Computed values

We ran rev-vdW-DF2 on *SiH3Cl → *SiH2Cl + *H on the Si/Ti-terminated Ti5Si3(0001) facet (remark: the saddle has no imaginary mode on a rigid slab; the program warned about an electronic state; the barrier may be too low, as DFT didn't follow the whole path; it probably has a faster way to split) and found that its breaking Si-H bond distance at the TS is 2.16 Å, its net Bader charge of the adsorbate at the transition state is -1.24 e and its zero-point energy correction to the forward activation energy is -0.07 eV. We ran rev-vdW-DF2 on the reaction Si3H8* → SiH3SiH2SiH2* + H* on Ru/Si-terminated CsCl-type RuSi(110) precovered with 7.2 Cl per nm² (0.97 nm² cell) (remark: the barrier may be too high, as the path starts above the reactants' lowest state; the saddle has no imaginary mode on a rigid slab; the surface itself rearranges; the layer rearranges into a higher form than its reference, and a lower one may exist; the saddle is mainly another motion than the bond's breaking) and found that its breaking Si-H bond distance at the TS is 2.87 Å, its net Bader charge of the adsorbate at the transition state is 0.53 e and its zero-point energy correction to the forward activation energy is -0.01 eV.